Calculated properties

r²SCAN run on cubic CeP₂O₇ finished: magnetic moment = 0.00 μB per atom
r²SCAN run on Y2NiRu (space group Pm-3m) finished: magnetic moment = 0.01 μB per atom
r2SCAN+rVV10 run on TiO₂-B finished: magnetic moment = 0.00 μB per atom
r²SCAN run on orthorhombic Pt₂GeSb (space group Pmmn) finished: magnetic moment = 0.00 μB per atom
PBE run on Ba3Al2Si2 (space group Immm) finished: magnetic moment = 0.00 μB per atom
r²SCAN run on tetragonal ordered Hf₀.₅Zr₀.₅O₂ (space group P4̄m2) finished: magnetic moment = 0.00 μB per atom
PBE run on tetragonal BaReOsP₂ (space group P4/nmm) finished: magnetic moment = 0.00 μB per atom
r²SCAN run on orthorhombic Ca₅Pt₂As (space group Cmcm) finished: magnetic moment = 0.00 μB per atom
r²SCAN run on tuite (Ca₃(PO₄)₂) finished: magnetic moment = 0.00 μB per atom
PBE run on tetragonal CsAcOs₄P₄ (space group P4/mmm) finished: magnetic moment = 0.00 μB per atom
r²SCAN run on LiGdCu2P2 (space group P-3m1) (remark: the magnetic order is undecided) finished: magnetic moment = 1.17 μB per atom
optB86b-vdW run on rhombohedral GaAlPSe (space group R3̄m) finished: magnetic moment = 0.00 μB per atom
PBE run on hexagonal CaTaB₄ (space group P6/mmm) finished: magnetic moment = 0.00 μB per atom
r²SCAN run on LiHf(CN2)N (space group R-3m) finished: magnetic moment = 0.00 μB per atom
PBE run on LaAuSi (space group P63/mmc) finished: magnetic moment = 0.00 μB per atom
r2SCAN+rVV10 run on tetragonal MgAl₂Ge₂Se₆ (space group I4̄2m) finished: magnetic moment = 0.00 μB per atom
r2SCAN+rVV10 run on rhombohedral MgSeO₃ (space group R3̄) finished: magnetic moment = 0.00 μB per atom
PBEsol run on tetragonal Y₂Rh₅B₂Sb (space group P4/mbm) finished: magnetic moment = 0.00 μB per atom
r²SCAN run on orthorhombic SrLu₂O₄ (space group Pnma) finished: magnetic moment = 0.00 μB per atom
HSE06+D3 run on triclinic ZrS₂Br₂ (space group P1̄) finished: magnetic moment = 0.00 μB per atom
r2SCAN+rVV10 run on orthorhombic K₃WP₃ (space group Pnma) finished: magnetic moment = 0.00 μB per atom
PBE run on orthorhombic Rb₂Pt₂Sn (space group Immm) finished: magnetic moment = 0.00 μB per atom
r2SCAN+D4 run on GeS (space group P4/nmm) finished: magnetic moment = 0.00 μB per atom
r2SCAN+rVV10 run on hexagonal CsInO₂ (space group P6₃/mmc) finished: magnetic moment = 0.00 μB per atom
r2SCAN+rVV10 run on Al2GeS4 (space group I4) finished: magnetic moment = 0.00 μB per atom
r²SCAN run on monoclinic Mg₂Pt₂BiSb (space group P2₁/m) finished: magnetic moment = 0.00 μB per atom
PBE run on cubic ThIr₃ (space group Pm3̄m) finished: magnetic moment = 0.00 μB per atom
PBEsol run on rhombohedral NaLaS₂ (space group R3̄m) finished: magnetic moment = 0.00 μB per atom
r2SCAN+D4 run on orthorhombic HfNF (space group Pmmn) finished: magnetic moment = 0.00 μB per atom
PBE run on cubic BaCu₂ (space group Fd3̄m) finished: magnetic moment = 0.00 μB per atom
r²SCAN run on tetragonal ordered Mg₀.₈Zn₀.₂O (space group I4/m) finished: magnetic moment = 0.00 μB per atom
r²SCAN run on LaInS3 (space group Pnma) finished: magnetic moment = 0.00 μB per atom